{"formula": "the gas-phase dissociative electron attachment e⁻ + InCl3(OMe2) → InCl2(OMe2)⁻ + Cl", "xc": "B2GP-PLYP-D3(BJ)//ωB97X-D3(BJ)", "remark": "not checked against measurements", "reaction threshold energy from thermochemistry at 0 K [eV]": 1.05}
{"formula": "the asymmetric 21.8° grain boundary (1 -5 3)/(1 -17 5) (Σ21) in CsCl-type NiAl", "xc": "DFT (PBEsol)", "remark": "not checked against measurements; may depend on the cell's size", "GBE [J/m2]": 1.27}
{"formula": "gaseous InF3(NMe3)", "xc": "PBE0-D3(BJ)", "dipole moment μ [D]": 6.34, "HOMO energy level [eV]": -9.04, "calculated E_gap (HOMO-LUMO) [eV]": 7.44, "ZPVE [kJ/mol]": 337.8, "S°_298 [J/(mol K)]": 439, "harmonic wavenumber of the most intense infrared absorption [cm-1]": 589}
{"formula": "reaction Rh(EtCp)(cod)* + O* → Rh(cyclo[C(CHCH3)CHCHCHCH])(cod)* + OH* on Rh(111)", "case": "cod: 1,5-cyclooctadiene", "xc": "rev-vdW-DF2", "remark": "this method puts whole depositions too far uphill", "reaction energy with each species adsorbed separately [eV]": -1.59}
{"formula": "hafnon (HfSiO4)", "case": "vacancy–N defect pair (Va_O–N_O), charge 0, spin 1/2, about Cs symmetry, nucleus: Si with 1 N at 1.63 Å and 2 O at 1.64 Å, with the most spin", "xc": "HSE06 hybrid DFT", "remark": "this charge is never the stable one", "Voronoi atomic spin population ρ [electrons]": 0.462, "Ns↑ − Ns↓ in the atom's PAW sphere [electrons]": 0.033, "p-orbital spin population in the atom's PAW sphere [electrons]": 0.100, "d-projected spin magnetization within the atom's PAW sphere [electrons]": 0.025}
{"formula": "InP (F-43m) at a substitutional Be doping level of 3.1×10²⁰ cm⁻³ (In-site dopant fraction x = 1.56%)", "case": "periodic array of neutral dopants, at the undoped r2SCAN+rVV10 lattice, no spin-orbit coupling", "xc": "TASK on r2SCAN geometries", "remark": "not checked against measurements", "valence band maximum relative to the Fermi level in the undoped crystal with the same hole density and a uniform neutralising background [eV]": 0.116}
{"formula": "conversion of adsorbed CH3CO and adsorbed oxygen into adsorbed CH2CO and adsorbed OH on W(110)", "xc": "harmonic transition-state theory on optB88-vdW//rev-vdW-DF2", "remark": "the same calculation in rev-vdW-DF2 missed its lab check on barriers", "log10(kf/s⁻¹) at 200 °C, per site at unit coverages": -3.0, "log10(kf/s⁻¹) at 300 °C, per site at unit coverages": -0.3, "log10(kf/s⁻¹) at 400 °C, per site at unit coverages": 1.5, "log10 of the reverse reaction rate per site in s⁻¹ at unit coverages and 300 °C": 9.4}
{"formula": "the gas-phase reaction SiH3Cl + H2O → SiH2Cl(OH) + H2", "xc": "r2SCAN-D4//PBE0-D3(BJ)", "ΔrH(298 K) [kJ/mol]": -94.7}